Task: estimate the r²SCAN result for GaZrO4 (C2/m).
Answer: ρ 5.01 g/cm3, signed distance to the hull of all other phases (positive above) 82 meV per atom and cohesive energy Ec 5.98 eV per atom